formula, symmetry, system, theory, E_vac − E_CBM [eV]
ThSiO4, I41/amd, "(110) surface, 10.1 Å film", hybrid DFT (HSE06), 2.3